DFT results

Calculations on SnC3O8 (Cmmm) with DFT-PBE (remark: doubtful: the gap is so narrow that the bands may be inverted) yield a directional harmonic mean hole mass ⟨1/mh*⟩⁻¹ of 0.692 m_0.

Calculations on CdZnSn2O6 (R3) with PBE0@PBE yield a calculated Eg (direct) of 3.896 eV.

Calculations on SiGa (Fm-3m) with SCAN (remark: doubtful: it includes the strain energy of another functional's geometry) yield a relative energy E_rel (reference: I-4m2 structure) of 24.50 meV per atom.

Calculations on CoNi3Si8 (R-3m) with MACE-MPA-0 (machine-learned potential) yield a ΔEf of -0.40 eV/atom.

With PBE+U, we obtain for a freestanding sheet of iron(II) chromate (FeCrO4) a magnetization M of 1.00 μ_B/atom.

Calculations on Y3Sc2N5 (R-3m) with r²SCAN+rVV10 yield an electron band mass of 0.22 m_0.

With DFT-PBE, we obtain for WTiSi4 (F222) (remark: doubtful: it includes the strain energy of another functional's geometry) a ΔEf of -0.42 eV/atom.

With GFN1-xTB (tight binding), we obtain for GaAlP2 (P-4m2) (uniaxial strain ∥ [110]: -2.25%) a wavenumber of the lowest-lying optical phonon at the Brillouin zone centre (negative if imaginary) of 104.7 cm^-1.